DFT results

r2SCAN+rVV10 run on LaCBr (space group C2/m, #12) finished: mass density = 5.07 g/cc, E_compound − E_competing phases = 24 meV/atom, energy of cohesion = 5.79 eV per atom, DOS at the Fermi level = 0.38 per eV per atom
r2SCAN+rVV10 run on PbB2O3F2 (space group P31m) finished: mass density = 6.40 g/cc, E_compound − E_competing phases = -22 meV/atom, energy of cohesion = 5.89 eV per atom